Calculated properties

| Formula | Case | Theory | Remark | Relative Gibbs energy of the post-reaction complex (25 °C, separated reactants as zero) [kJ/mol] |
|---|---|---|---|---|
| the aqueous cleavage of the Si-N bond of SiF3-N(SiH3)2 (a cluster model of silicon nitride) by H3PO4 | no further explicit waters, etchant at 1 mol/L, associative path | ωB97M-V/C-PCM//B3LYP-D4 | this method missed its lab check | 11.3 |
| the aqueous cleavage of the Si-Si bond of SiH2(OH)-SiH3 (a cluster model of silicon) by water (helped by NH3) | 3 further explicit waters, etchant at 1 mol/L, associative path | PBE0-D3(BJ)/SMD//B3LYP-D4 | this method missed its lab check | -72.4 |
| the aqueous cleavage of the Si-N bond of Si(OH)3-N(SiH3)2 (a cluster model of silicon nitride) by water (helped by H2SO4) | 3 further explicit waters, etchant at 1 mol/L, its parts already together, associative path | ωB97M-V/C-PCM//B3LYP-D4 | this method missed its lab check | -20.2 |
| hydrolysis of the Si–N bond in the SiCN cluster model SiF₃-N(CH₃)₂ by H2O in aqueous solution | microsolvated by 3 additional waters, in pure water, associative channel | DLPNO-CCSD(T)/CBS//B3LYP-D4 plus ωB97M-V/SMD solvation | this method missed its lab check | -98.3 |
| Ga-As bond breaking by H₂SO₄(aq) in GaAs modeled as a Ga(OH)₂(H₂O)-AsH₂ cluster | via initial addition of the incoming ligand to the metal, 1 M etchant as a preformed complex, 3 added explicit waters | r2SCAN-D4/SMD//B3LYP-D4 | this method missed its lab check; includes the metal's uptake of water; the metal may hold too few waters | -50.3 |
| aqueous cleavage of the Si-N bond of the silicon oxynitride cluster model Si(OSiH₃)₃-NHSiH₃ by HF₂⁻ with NH₄⁺ | extra explicit H2O: 3, etchant: 1 mol/L, preassociated, mechanism: associative | r2SCAN-D4/SMD//B3LYP-D4 | this method missed its lab check | -29.0 |
| Si(NH₂)(OH)₂-NHSiH₃ + HO₂⁻ (O-O intact) in aqueous solution, Si-N bond cleavage (silicon nitride cluster model) | 3 additional explicit water molecules, 1 M etchant, associative mechanism | r2SCAN-D4/SMD//B3LYP-D4 | this method missed its lab check | -31.0 |
| the aqueous cleavage of the Si-Si bond of Si(SiH3)(OH)2-SiH3 (a cluster model of silicon) by HF2⁻ | 6 further explicit waters, etchant at 1 mol/L, associative path | r2SCAN-D4/SMD//B3LYP-D4 | this method missed its lab check | -105.0 |
| hydrolytic cleavage of the silicon–oxygen bond of the SiO₂ model compound SiF₃-OSiH₃ by H₃O⁺ in aqueous acid | 6 additional explicit water molecules, 1 M etchant, associative mechanism | PBE0-D3(BJ)/SMD//B3LYP-D4 | this method missed its lab check; probably too high, as the hydronium must stay beside the bond | 32.3 |
| Zr-N scission by HF₂⁻ at an oxidized Zr nitride surface (aqueous, cluster model ZrF₃-NH₂) | 3 additional explicit waters, etchant concentration 1 mol/L, via initial coordination of the entering group to the metal | r2SCAN-D4/SMD//B3LYP-D4 | this method missed its lab check; includes the metal's uptake of water; the metal may hold too few waters | -211.9 |
| the aqueous cleavage of the Si-O bond of SiF3-OSi(OH)3 (a cluster model of SiO2) by acid hydrolysis with H3O⁺ | 1 further explicit water, etchant at 1 mol/L, associative path | ωB97M-V/C-PCM//B3LYP-D4 | this method missed its lab check; with so few waters the separated reactants lie too high, so the etchant seems too reactive | 57.7 |
| cleavage of the Ga–N bond by aqueous HF₂⁻ in the Ga(OH)F(H₂O)-NHGa(OH)₂(H₂O) cluster model of GaN | 3 additional explicit waters, etchant concentration 1 mol/L, via initial coordination of the entering group to the metal | r2SCAN-D4/SMD//B3LYP-D4 | this method missed its lab check; includes the metal's uptake of water; the metal may hold too few waters; forms with a further bridge, which can be much lower, were left out | -56.3 |
| cleavage of the Si–Ge bond by aqueous OH⁻ in the Si(GeH₃)(OH)F-GeH₃ cluster model of SiGe | 3 additional explicit water molecules, 1 M etchant, associative mechanism | PBE0-D3(BJ)/SMD//B3LYP-D4 | this method missed its lab check | -106.0 |
| breaking of the Si-O bond in a cluster model of SiO₂, Si(OH)₃-OSiH₃, by H₃PO₄ with H₃O⁺ participation in the aqueous phase | extra explicit H2O: 3, etchant: 1 mol/L, preassociated, mechanism: associative | LC-ωPBE-D3(BJ)/SMD//B3LYP-D4 | this method missed its lab check | 36.3 |
| the aqueous cleavage of the Ta-O bond of TaO(OH)2-OTaO(OH)2 (a cluster model of Ta2O5) by Cl⁻ | 3 further explicit waters, etchant at 1 mol/L, a path on which the metal first binds the new group | LC-ωPBE-D3(BJ)/SMD//B3LYP-D4 | this method missed its lab check; includes the metal's uptake of water; the metal may hold too few waters; forms with a further bridge, which can be much lower, were left out | -41.6 |
| aqueous Ge(OH)₃-OSiH₃ + H₃PO₄ reaction (Ge–O cleavage, SiGe oxide cluster model) | 4 additional explicit water molecules, 1 M etchant, associative mechanism | ωB97M-V/C-PCM//B3LYP-D4 | this method missed its lab check | 23.3 |